crystal, symmetry, case, method, remark, result
HCl adsorbed on Si-terminated NiSi2(111), -, -, optB88-vdW//rev-vdW-DF2, the same calculation in rev-vdW-DF2 missed its lab check, adsorption energy (negative if bound) -0.23 eV
lead zirconium titanium oxide (Pb₂ZrTiO₆), R3m, "Cu_Pb, site 3a, first coordination shell 9 × O, average site–O distance 2.77 Å", r2SCAN with HSE06 band edges, a charge may not be stable; such peaks were too low in GaN; this method missed its lab check on levels, emission peak if radiative (hole capture at charge -1) 0.84 eV
the reaction Ti(CH3CH(CH3)O)2(NH)* → Ti(CH3CH(CH3)O)2N* + H* on N/Ti-terminated TiN(100), -, -, optB88-vdW//rev-vdW-DF2, the same calculation in rev-vdW-DF2 missed its lab check, activation barrier from the adsorbed reactant 1.26 eV
amorphous MoO3 with 4.1 OH per nm² (a model of molybdenum's native oxide), -, "reaction O-[C6H11]* + MoO2Cl2 → O-MoOCl2(O[C6H11])* at a full inhibitor layer of 3-hexyne (bound by hexyne + H* → C6H11*; 2.7 per nm²), 1.46 nm² cell", r2SCAN+rVV10, not checked against measurements; one patch of a glass that a learned potential made, transition-state energy (relative to the separated reactants) 0.36 eV; activation barrier (from the adsorbed state) 1.10 eV; reaction energy (from the separated reactants to the adsorbed products) -0.91 eV
"hydroxylated monoclinic HfO2(-111), with 2.3 terminal OH and 2.3 bridging OH per nm²", -, "band of the bend of OH bonded to Hf (mixed with the torsion of OH bonded to Hf; the lower in wavenumber of 2 such; one mode per cell) at the reacting site after the step Mo(CO)6 → Mo(CO)5* + CO, 1.3 nm² cell", PBEsol, "not checked against measurements; the product may have lower forms; less sure, as it couples to atoms that were held; rough, from few k-points", "infrared intensity (per cell, summed over both in-plane directions) 150 km/mol"
Ru, P6₃/mmc, Ru vacancy at the (10-12) coherent twin boundary, r2SCAN, -, relaxation volume (far from the fault) -4.1 Å³
amorphous InGaZnO4 with 6.9 OH per nm², -, "reaction SiMe3(NMe2) → SiMe3* + NMe2* (SiMe3(NMe2) = (dimethylamino)trimethylsilane), 1.16 nm² cell", HSE06-D3(BJ)//r2SCAN+rVV10, r2SCAN+rVV10 missed its lab check on barriers; a lower path may exist; one patch of a glass that a learned potential made; the slab has a lower form, activation barrier (from the adsorbed state) 0.95 eV; transition-state energy (relative to the separated reactants) -0.12 eV
hexagonal GaN, -, "Fᵢ, charge -1, C3v symmetry, local vibrational mode: the 2nd highest of 4 found about its light atoms, mostly of atoms other than the defect's F, 2-fold degenerate", PBEsol at r2SCAN's lattice, further local modes may be missing, harmonic wavenumber 773 cm-1
amorphous Ga-Zn oxide (Ga:Zn = 1:1), -, "Ga atom (bonded to 4 O; 2.12 Å from the defect) at an O vacancy holding two H (charge +2; as one H on metal and a hydroxyl; the missing O was bonded to 2 Ga and 1 Zn; nearest metals Ga at 1.7 Å, Ga at 2.1 Å, Zn at 2.2 Å, Zn at 3.3 Å and Zn at 3.5 Å)", HSE06 on r2SCAN geometries, such values missed their lab check; a learned potential made the glass, quadrupole coupling C_Q of ⁷¹Ga 25.0 MHz
ZrCp(NMe2)3 adsorbed on bare C54-TiSi2(001), -, "coverage 0.64 per nm², intact", rev-vdW-DF2, "the thin slab distorts; the surface is metastable, as it has a lower form; at best metastable, as a reacted form is lower in r2SCAN+rVV10", shortest bond from adsorbate N to surface Ti 2.22 Å
"tetragonal (P42/nmc) Hf0.5Zr0.5O2 with Al on 6.25% of the cation sites, Y on 6.25% of the cation sites and compensating vacancies on 3.12% of the O sites", -, "stress-free, one quasi-random Hf14Zr14Al2Y2O62 cell", LDA, "the same calculation in r2SCAN+rVV10 missed its lab check; the tetragonal cell is distorted, and is tetragonal only on average", energy relative to the polar Pca21 phase -57.5 meV per formula unit
Sr-Ag compound SrAg₅, P6/mmm, relaxed using the r2SCAN functional, r2SCAN + SOC, -, mean Fermi velocity 10.1 ×10⁵ m/s
wurtzite Al₀.₆₇Sc₀.₃₃N carrying Zn on the cation sublattice at 2.08% site occupancy and O on the anion sublattice at 2.08% site occupancy, -, "fully relaxed Al₃₁Sc₁₆ZnN₄₇O supercell, one special quasi-random structure", r2SCAN+rVV10, this method missed its lab check, optical permittivity perpendicular to c 4.97; optical permittivity along c 5.26
gas-phase reaction C6H5NH2 + Si(OH)(OSiH3)3 → H2O + Si(OSiH3)3(NHC6H5), -, second reactant: a molecular model of a lone silanol; surface modeled: silica, transition-state theory with Eckart tunneling on r2SCAN-D4//ωB97X-D3(BJ), not checked against measurements, "log10 of the rate constant in cm³ molecule⁻¹ s⁻¹ (100 °C, high-pressure limit) -33.1; log10 of the rate constant in cm³ molecule⁻¹ s⁻¹ (200 °C, high-pressure limit) -29.9; log10 of the rate constant in cm³ molecule⁻¹ s⁻¹ (300 °C, high-pressure limit) -27.8; log10 of the rate constant in cm³ molecule⁻¹ s⁻¹ (400 °C, high-pressure limit) -26.3"
non-crystalline Si₃N₄ with 4.3 surface NH₂ and 4.3 surface NH per square nanometer, -, "AlCl3 adsorbed, 1.16 nm² supercell", r2SCAN+rVV10, not checked against measurements; one patch of a glass that a learned potential made; the slab has a lower form, molecular adsorption energy (negative if bound) -2.53 eV
barium chromium nitride (Ba₃CrN₃), P6₃/m, relaxed using the r2SCAN functional, PBEsol + Boltzmann transport with a constant mean free path, "the same calculation in r2SCAN missed its lab check; the structure isn't fully relaxed; so anisotropic that a polycrystal's value can lie far from the mean; numerically unsure, as it hardly conducts in one direction", apparent carrier density from the size of the mean Hall coefficient at 295 K 0.0386 ×10²² cm⁻³
reaction of SiH(CH₃)₃ with CH₃OH to form SiH(CH₃)₂(OCH₃) and CH₄ in the gas phase, -, -, ωB97X-D3(BJ), -, Si-C distance (reacting bond in the first reactant) 1.87 Å; Si-C Mayer bond order (reacting bond in the first reactant) 1.11; Hirshfeld charge on the Si in the first reactant 0.36 e; H-O distance (reacting bond in the second reactant) 0.96 Å; H-O Mayer bond order (reacting bond in the second reactant) 0.98
the C2/m CuAl(010) / 7.4 Cl atoms per nm² / C2/m CuAl(010) junction, -, "listed from the bottom up, close-packed rows parallel", r2SCAN, this method missed its lab check; an idealized interface; the parted faces rebuild; a small or negative work is unsure; a lower structure may exist, work of separation (at the weakest cut) 0.12 J/m²
amorphous indium gallium zinc oxide with an atomic ratio of In:Ga:Zn = 1:1:2, -, "In atom (neighbours O at 2.08, 2.12, 2.17 and 2.42 Å; H at 1.73 Å; nearest metal Zn at 3.05 Å; 1.73 Å from the defect) at an O vacancy holding two H (charge 0; as two H on metals; the missing O was bonded to 3 In and 1 Zn; nearest metals In at 2.1 Å, Zn at 2.3 Å, In at 2.5 Å, In at 2.6 Å and Zn at 3.4 Å)", HSE06 on r2SCAN geometries, "such values missed their lab check, which had only other elements; a learned potential made the glass; includes a lasting rearrangement of the glass", quadrupole coupling C_Q of ¹¹⁵In -469 MHz; field-gradient asymmetry η 0.65
"Ge:Ga (Fd-3m, [Ga] = 6.8×10²⁰ cm⁻³, 1.56% of Ge sites)", -, "periodically doped with neutral impurities, r2SCAN cell parameters from before doping, excluding SOC, CB edge read at the L point", r2SCAN, not checked against measurements, "dopant scattering potential for holes (rms matrix element times cell volume, between states 0.55 Å⁻¹ apart and 0.38 eV from the band edge) 49 eV Å³"
gas-phase dissociative electron attachment e⁻ + GaMe2(AsH3) → GaMe2⁻ + AsH3, -, -, B2GP-PLYP-D3(BJ)//ωB97X-D3(BJ), not checked against measurements, thermochemical threshold energy at 0 K -0.68 eV
"substrate-free Hf₀.₅Zr₀.₅O₂ film 4 cation layers thick, cut parallel to the (100) plane of the non-polar Pbcn crystal", -, "4.9 x 5.7 x 5.2 Å reference cell for hkl, interleaved Hf and Zr planes, uncovered surfaces", PBEsol on r2SCAN+rVV10 geometries, not checked against measurements, surface energy (mean of both faces) 1.9 J/m²; energy relative to the bulk monoclinic (P21/c) phase 1005.0 meV per cation; energy of the crystal that it was cut from relative to the bulk monoclinic (P21/c) phase 146.2 meV per cation; magnitude of the difference between its faces' vacuum levels 0.00 eV
pristine AlN(10-10), -, "ordered monolayer of the thiol C18H38S (R-SH → RS* + H*, R = octadecyl, H* on a surface anion), molecular coverage 4.32 nm⁻², 2 per periodic cell", rev-vdW-DF2, this kind of calculation missed its lab check; such tilts were far too large, mean tilt of the tails from the surface normal 40 degrees
splitting of CH₂NH₂* into CH₂* + NH₂* on the mixed hafnium/nitrogen-terminated HfN(100) surface, -, -, rev-vdW-DF2, the program warned about an electronic state, C-N distance in the transition state (breaking bond) 2.35 Å; magnitude of the transition state's imaginary frequency (rigid slab) 332 cm-1; net Bader charge on the adsorbate in the transition state -1.00 e; zero-point correction to the forward barrier -0.18 eV